TiGe2O6 (C2, no. 5) | PBE | theoretical band gap 4.21 eV
TaZrCu (I4mm) | PW91 | theoretical band gap 0.00 eV
MgO (Fm-3m), -1.6% uniaxial strain along [111] | GW (G0W0 from PBE) | theoretical band gap 7.67 eV [measured: unstrained MgO (Fm-3m): band gap = 7.7 eV (direct, optical)]
Ag3Sb (Pmm2, no. 25), +2% uniaxial strain along [001], other dimensions held | PBEsol | theoretical band gap 0.00 eV [measured: unstrained Ag3Sb (phase not stated): band gap = 0 eV (metallic, no gap)]
VNbO4 (P2_1, no. 4), no spin | r2SCAN | theoretical band gap 0.00 eV
Zn2SSe (P3m1, no. 156), P3m1 order with 12% unlike pairs | PBEsol | theoretical band gap 1.13 eV
K2RbBiI6 (Fm-3m, no. 225) | PBE0 | theoretical band gap 4.27 eV
HfMoSe3Te (P3m1, no. 156) | LDA | theoretical band gap 0.00 eV
ScYAl2O6 (P-3m1, no. 164) | GW (G0W0 from PBE) | theoretical band gap 5.81 eV
Mn3Se2 (P4mm, no. 99) | WC | theoretical band gap 0.00 eV
LiC (Immm, no. 71), +1.2% biaxial strain in the (001) plane | PW91 | theoretical band gap 3.40 eV
Al4B4N7P (Pmm2) | HSE06@PBE | theoretical band gap 2.54 eV
GeSnCl4, sheet | PBE | theoretical band gap 2.39 eV
antifluorite Rb2S (Fm-3m), at 1 GPa | PBEsol | theoretical band gap 2.10 eV
Ga4P3As (Amm2, no. 38) | GW (G0W0 from PBE) | theoretical band gap 1.87 eV [measured: GaP0.75As0.25 (alloy, F-43m): band gap = 2.12 eV (300 K, indirect, single-crystal epitaxial film, optical measurement)]
SrZrN2 (R-3m, no. 166) | PBE | theoretical band gap 0.29 eV